Relaxed structures from a DFT study of these cases, among others:
- a parallel bilayer of MgCl2 on ZrS2 in AbC AbC stacking; sites lettered from the bottom, anions in capitals, strained to a common lattice
- a parallel bilayer of MgCl2 on ZrS2 in AbC BcA stacking; sites lettered from the bottom, anions in capitals, strained to a common lattice
- a parallel bilayer of MgCl2 on ZrS2 midway between AbC AbC and AbC BcA stacking; sites lettered from the bottom, anions in capitals, strained to a common lattice
- a parallel bilayer of MgCl2 on ZrS2 in AbC CaB stacking; sites lettered from the bottom, anions in capitals, strained to a common lattice
- a parallel bilayer of MgCl2 on ZrS2 sliding from AbC AbC to AbC BcA stacking; sites lettered from the bottom, anions in capitals, strained to a common lattice
- a parallel bilayer of MgCl2 on ZrS2 with its upper layer shifted 1/6 of the cell's long diagonal from AbC CaB stacking; sites lettered from the bottom, anions in capitals, strained to a common lattice
- a parallel bilayer of MgCl2 on ZrS2 with its upper layer shifted 5/12 of the cell's long diagonal from AbC CaB stacking; sites lettered from the bottom, anions in capitals, strained to a common lattice
- a parallel bilayer of MgCl2 on ZrS2 with its upper layer shifted 7/12 of the cell's long diagonal from AbC CaB stacking; sites lettered from the bottom, anions in capitals, strained to a common lattice

They can include metastable forms, forms that only their symmetry keeps from distorting, and reference structures, such as a clean host or a free molecule. Many lattices were held, and may come from another functional.

A free-standing sheet (2 Cl and 1 Mg atoms), relaxed in r2SCAN+rVV10:
3
Lattice="3.1641 -1.8268 0 3.1641 1.8268 0 0 0 17" pbc="T T F"
Cl 0 0 7.145
Mg 2.109 0 8.5
Cl 4.219 0 9.855

A free-standing sheet (2 Cl, 1 Mg, 2 S and 1 Zr atoms), relaxed in r2SCAN+rVV10:
6
Lattice="3.1641 -1.8268 0 3.1641 1.8268 0 0 0 23" pbc="T T F"
S 0 0 6.865
Zr 2.109 0 8.318
S 4.219 0 9.77
Cl 4.219 0 13.426
Mg 0 0 14.781
Cl 2.109 0 16.135

A free-standing sheet (2 Cl, 1 Mg, 2 S and 1 Zr atoms), relaxed in r2SCAN+rVV10 with the layers' lateral shift held:
6
Lattice="3.1641 -1.8268 0 3.1641 1.8268 0 0 0 23" pbc="T T F"
S 0.001 0 6.982
Zr 2.111 0 8.436
S 4.216 0 9.888
Cl 5.281 0 13.309
Mg 1.053 0 14.663
Cl 3.159 0 16.017

A free-standing sheet (2 Cl, 1 Mg, 2 S and 1 Zr atoms), relaxed in r2SCAN+rVV10:
6
Lattice="3.1641 -1.8268 0 3.1641 1.8268 0 0 0 23" pbc="T T F"
S 0 0 7.153
Zr 2.109 0 8.606
S 4.219 0 10.059
Cl 0 0 13.139
Mg 2.109 0 14.492
Cl 4.219 0 15.846

A free-standing sheet (2 Cl, 1 Mg, 2 S and 1 Zr atoms), relaxed in r2SCAN+rVV10 with the layers' lateral shift held:
6
Lattice="3.1641 -1.8268 0 3.1641 1.8268 0 0 0 23" pbc="T T F"
S 6.328 0 7.119
Zr 2.109 0 8.572
S 4.22 0 10.024
Cl 0.523 0 13.173
Mg 2.638 0 14.526
Cl 4.749 0 15.881

A free-standing sheet (2 Cl, 1 Mg, 2 S and 1 Zr atoms), relaxed in r2SCAN+rVV10 with the layers' lateral shift held:
6
Lattice="3.1641 -1.8268 0 3.1641 1.8268 0 0 0 23" pbc="T T F"
S 0 0 7.09
Zr 2.11 0 8.543
S 4.219 0 9.995
Cl 1.053 0 13.202
Mg 3.165 0 14.555
Cl 5.275 0 15.91

A free-standing sheet (2 Cl, 1 Mg, 2 S and 1 Zr atoms), relaxed in r2SCAN+rVV10 with the layers' lateral shift held:
6
Lattice="3.1641 -1.8268 0 3.1641 1.8268 0 0 0 23" pbc="T T F"
S 0 0 7.099
Zr 2.11 0 8.552
S 4.218 0 10.004
Cl 1.583 0 13.193
Mg 3.691 0 14.546
Cl 5.8 0 15.901

A free-standing sheet (2 Cl, 1 Mg, 2 S and 1 Zr atoms), relaxed in r2SCAN+rVV10:
6
Lattice="3.1641 -1.8268 0 3.1641 1.8268 0 0 0 23" pbc="T T F"
S 0 0 7.117
Zr 2.109 0 8.569
S 4.219 0 10.022
Cl 2.109 0 13.175
Mg 4.219 0 14.528
Cl 0 0 15.883

A free-standing sheet (2 Cl, 1 Mg, 2 S and 1 Zr atoms), relaxed in r2SCAN+rVV10 with the layers' lateral shift held:
6
Lattice="3.1641 -1.8268 0 3.1641 1.8268 0 0 0 23" pbc="T T F"
S -0.001 0 6.975
Zr 2.107 0 8.428
S 4.221 0 9.88
Cl 3.158 0 13.317
Mg 5.275 0 14.671
Cl 1.059 0 16.025

A free-standing sheet (2 S and 1 Zr atoms), relaxed in rev-vdW-DF2:
3
Lattice="3.1607 -1.8248 0 3.1607 1.8248 0 0 0 17" pbc="T T F"
S 0 0 7.039
Zr 2.107 0 8.5
S 4.214 0 9.961

A free-standing sheet (2 Cl and 1 Mg atoms), relaxed in rev-vdW-DF2:
3
Lattice="3.1607 -1.8248 0 3.1607 1.8248 0 0 0 17" pbc="T T F"
Cl 0 0 7.13
Mg 2.107 0 8.5
Cl 4.214 0 9.87

A free-standing sheet (2 Cl, 1 Mg, 2 S and 1 Zr atoms), relaxed in rev-vdW-DF2:
6
Lattice="3.1607 -1.8248 0 3.1607 1.8248 0 0 0 23" pbc="T T F"
S 0 0 6.88
Zr 2.107 0 8.341
S 4.214 0 9.801
Cl 4.214 0 13.381
Mg 0 0 14.75
Cl 2.107 0 16.12

A free-standing sheet (2 Cl, 1 Mg, 2 S and 1 Zr atoms), relaxed in rev-vdW-DF2 with the layers' lateral shift held:
6
Lattice="3.1607 -1.8248 0 3.1607 1.8248 0 0 0 23" pbc="T T F"
S 0.001 0 6.988
Zr 2.109 0 8.45
S 4.211 0 9.91
Cl 5.276 0 13.272
Mg 1.051 0 14.641
Cl 3.155 0 16.011

A free-standing sheet (2 Cl, 1 Mg, 2 S and 1 Zr atoms), relaxed in rev-vdW-DF2:
6
Lattice="3.1607 -1.8248 0 3.1607 1.8248 0 0 0 23" pbc="T T F"
S 0 0 7.153
Zr 2.107 0 8.614
S 4.214 0 10.076
Cl 0 0 13.108
Mg 2.107 0 14.476
Cl 4.214 0 15.846

A free-standing sheet (2 Cl, 1 Mg, 2 S and 1 Zr atoms), relaxed in rev-vdW-DF2 with the layers' lateral shift held:
6
Lattice="3.1607 -1.8248 0 3.1607 1.8248 0 0 0 23" pbc="T T F"
S 6.321 0 7.119
Zr 2.107 0 8.581
S 4.216 0 10.042
Cl 0.523 0 13.141
Mg 2.635 0 14.51
Cl 4.744 0 15.88

A free-standing sheet (2 Cl, 1 Mg, 2 S and 1 Zr atoms), relaxed in rev-vdW-DF2 with the layers' lateral shift held:
6
Lattice="3.1607 -1.8248 0 3.1607 1.8248 0 0 0 23" pbc="T T F"
S 0 0 7.087
Zr 2.107 0 8.548
S 4.215 0 10.009
Cl 1.052 0 13.173
Mg 3.161 0 14.543
Cl 5.269 0 15.912

A free-standing sheet (2 Cl, 1 Mg, 2 S and 1 Zr atoms), relaxed in rev-vdW-DF2 with the layers' lateral shift held:
6
Lattice="3.1607 -1.8248 0 3.1607 1.8248 0 0 0 23" pbc="T T F"
S 0 0 7.094
Zr 2.108 0 8.555
S 4.213 0 10.017
Cl 1.581 0 13.166
Mg 3.687 0 14.535
Cl 5.794 0 15.905

A free-standing sheet (2 Cl, 1 Mg, 2 S and 1 Zr atoms), relaxed in rev-vdW-DF2:
6
Lattice="3.1607 -1.8248 0 3.1607 1.8248 0 0 0 23" pbc="T T F"
S 0 0 7.113
Zr 2.107 0 8.573
S 4.214 0 10.035
Cl 2.107 0 13.148
Mg 4.214 0 14.517
Cl 0 0 15.887

A free-standing sheet (2 Cl, 1 Mg, 2 S and 1 Zr atoms), relaxed in rev-vdW-DF2 with the layers' lateral shift held:
6
Lattice="3.1607 -1.8248 0 3.1607 1.8248 0 0 0 23" pbc="T T F"
S 0 0 6.981
Zr 2.105 0 8.442
S 4.217 0 9.903
Cl 3.154 0 13.279
Mg 5.27 0 14.649
Cl 1.058 0 16.019

A free-standing sheet (2 S and 1 Zr atoms), relaxed in optB86b-vdW:
3
Lattice="3.1561 -1.8222 0 3.1561 1.8222 0 0 0 17" pbc="T T F"
S 0 0 7.037
Zr 2.104 0 8.5
S 4.208 0 9.963

A free-standing sheet (2 Cl and 1 Mg atoms), relaxed in optB86b-vdW:
3
Lattice="3.1561 -1.8222 0 3.1561 1.8222 0 0 0 17" pbc="T T F"
Cl 0 0 7.128
Mg 2.104 0 8.5
Cl 4.208 0 9.872

A free-standing sheet (2 Cl, 1 Mg, 2 S and 1 Zr atoms), relaxed in optB86b-vdW:
6
Lattice="3.1561 -1.8222 0 3.1561 1.8222 0 0 0 23" pbc="T T F"
S 0 0 6.877
Zr 2.104 0 8.341
S 4.208 0 9.804
Cl 4.208 0 13.379
Mg 0 0 14.751
Cl 2.104 0 16.123

A free-standing sheet (2 Cl, 1 Mg, 2 S and 1 Zr atoms), relaxed in optB86b-vdW with the layers' lateral shift held:
6
Lattice="3.1561 -1.8222 0 3.1561 1.8222 0 0 0 23" pbc="T T F"
S 0.001 0 6.985
Zr 2.106 0 8.449
S 4.205 0 9.912
Cl 5.268 0 13.271
Mg 1.05 0 14.643
Cl 3.15 0 16.014

A free-standing sheet (2 Cl, 1 Mg, 2 S and 1 Zr atoms), relaxed in optB86b-vdW:
6
Lattice="3.1561 -1.8222 0 3.1561 1.8222 0 0 0 23" pbc="T T F"
S 0 0 7.146
Zr 2.104 0 8.61
S 4.208 0 10.074
Cl 0 0 13.11
Mg 2.104 0 14.481
Cl 4.208 0 15.852

A free-standing sheet (2 Cl, 1 Mg, 2 S and 1 Zr atoms), relaxed in optB86b-vdW with the layers' lateral shift held:
6
Lattice="3.1561 -1.8222 0 3.1561 1.8222 0 0 0 23" pbc="T T F"
S 6.311 0 7.113
Zr 2.104 0 8.577
S 4.21 0 10.041
Cl 0.522 0 13.143
Mg 2.631 0 14.514
Cl 4.737 0 15.886

A free-standing sheet (2 Cl, 1 Mg, 2 S and 1 Zr atoms), relaxed in optB86b-vdW with the layers' lateral shift held:
6
Lattice="3.1561 -1.8222 0 3.1561 1.8222 0 0 0 23" pbc="T T F"
S 0 0 7.082
Zr 2.104 0 8.546
S 4.208 0 10.009
Cl 1.05 0 13.174
Mg 3.157 0 14.545
Cl 5.261 0 15.917

A free-standing sheet (2 Cl, 1 Mg, 2 S and 1 Zr atoms), relaxed in optB86b-vdW with the layers' lateral shift held:
6
Lattice="3.1561 -1.8222 0 3.1561 1.8222 0 0 0 23" pbc="T T F"
S 0 0 7.09
Zr 2.105 0 8.553
S 4.207 0 10.017
Cl 1.579 0 13.167
Mg 3.682 0 14.538
Cl 5.785 0 15.909

A free-standing sheet (2 Cl, 1 Mg, 2 S and 1 Zr atoms), relaxed in optB86b-vdW:
6
Lattice="3.1561 -1.8222 0 3.1561 1.8222 0 0 0 23" pbc="T T F"
S 0 0 7.108
Zr 2.104 0 8.571
S 4.208 0 10.035
Cl 2.104 0 13.149
Mg 4.208 0 14.52
Cl 0 0 15.891

A free-standing sheet (2 Cl, 1 Mg, 2 S and 1 Zr atoms), relaxed in optB86b-vdW with the layers' lateral shift held:
6
Lattice="3.1561 -1.8222 0 3.1561 1.8222 0 0 0 23" pbc="T T F"
S -0.001 0 6.978
Zr 2.102 0 8.442
S 4.211 0 9.905
Cl 3.149 0 13.278
Mg 5.262 0 14.65
Cl 1.057 0 16.021

A free-standing sheet (2 S and 1 Zr atoms), relaxed in LDA:
3
Lattice="3.1092 -1.7951 0 3.1092 1.7951 0 0 0 17" pbc="T T F"
S 0 0 7.047
Zr 2.073 0 8.5
S 4.146 0 9.953

A free-standing sheet (2 Cl and 1 Mg atoms), relaxed in LDA:
3
Lattice="3.1092 -1.7951 0 3.1092 1.7951 0 0 0 17" pbc="T T F"
Cl 0 0 7.147
Mg 2.073 0 8.5
Cl 4.146 0 9.853

A free-standing sheet (2 Cl, 1 Mg, 2 S and 1 Zr atoms), relaxed in LDA:
6
Lattice="3.1092 -1.7951 0 3.1092 1.7951 0 0 0 23" pbc="T T F"
S 0 0 6.945
Zr 2.073 0 8.398
S 4.146 0 9.851
Cl 4.146 0 13.348
Mg 0 0 14.702
Cl 2.073 0 16.055

A free-standing sheet (2 Cl, 1 Mg, 2 S and 1 Zr atoms), relaxed in LDA with the layers' lateral shift held:
6
Lattice="3.1092 -1.7951 0 3.1092 1.7951 0 0 0 23" pbc="T T F"
S 0 0 7.06
Zr 2.074 0 8.513
S 4.144 0 9.967
Cl 5.187 0 13.233
Mg 1.035 0 14.587
Cl 3.105 0 15.94

A free-standing sheet (2 Cl, 1 Mg, 2 S and 1 Zr atoms), relaxed in LDA:
6
Lattice="3.1092 -1.7951 0 3.1092 1.7951 0 0 0 23" pbc="T T F"
S 0 0 7.243
Zr 2.073 0 8.696
S 4.146 0 10.152
Cl 0 0 13.049
Mg 2.073 0 14.403
Cl 4.146 0 15.756

A free-standing sheet (2 Cl, 1 Mg, 2 S and 1 Zr atoms), relaxed in LDA with the layers' lateral shift held:
6
Lattice="3.1092 -1.7951 0 3.1092 1.7951 0 0 0 23" pbc="T T F"
S 6.218 0 7.206
Zr 2.072 0 8.659
S 4.147 0 10.114
Cl 0.515 0 13.086
Mg 2.592 0 14.44
Cl 4.666 0 15.793

A free-standing sheet (2 Cl, 1 Mg, 2 S and 1 Zr atoms), relaxed in LDA with the layers' lateral shift held:
6
Lattice="3.1092 -1.7951 0 3.1092 1.7951 0 0 0 23" pbc="T T F"
S 0 0 7.167
Zr 2.073 0 8.62
S 4.146 0 10.075
Cl 1.035 0 13.125
Mg 3.11 0 14.479
Cl 5.183 0 15.833

A free-standing sheet (2 Cl, 1 Mg, 2 S and 1 Zr atoms), relaxed in LDA with the layers' lateral shift held:
6
Lattice="3.1092 -1.7951 0 3.1092 1.7951 0 0 0 23" pbc="T T F"
S 0 0 7.171
Zr 2.073 0 8.624
S 4.145 0 10.079
Cl 1.555 0 13.121
Mg 3.627 0 14.475
Cl 5.7 0 15.829

A free-standing sheet (2 Cl, 1 Mg, 2 S and 1 Zr atoms), relaxed in LDA:
6
Lattice="3.1092 -1.7951 0 3.1092 1.7951 0 0 0 23" pbc="T T F"
S 0 0 7.192
Zr 2.073 0 8.644
S 4.146 0 10.1
Cl 2.073 0 13.101
Mg 4.146 0 14.454
Cl 0 0 15.807

A free-standing sheet (2 Cl, 1 Mg, 2 S and 1 Zr atoms), relaxed in LDA with the layers' lateral shift held:
6
Lattice="3.1092 -1.7951 0 3.1092 1.7951 0 0 0 23" pbc="T T F"
S 0 0 7.05
Zr 2.072 0 8.503
S 4.147 0 9.957
Cl 3.106 0 13.243
Mg 5.183 0 14.596
Cl 1.039 0 15.95

A free-standing sheet (2 Cl, 1 Mg, 2 S and 1 Zr atoms), relaxed in r2SCAN+rVV10 with the layers' lateral shift held:
6
Lattice="3.1641 -1.8268 0 3.1641 1.8268 0 0 0 23" pbc="T T F"
S 3.164 1.825 7.045
Zr 2.11 -0.001 8.498
S 4.219 0.003 9.95
Cl 1.053 0.451 13.248
Mg 3.165 0.458 14.601
Cl 5.274 0.461 15.956
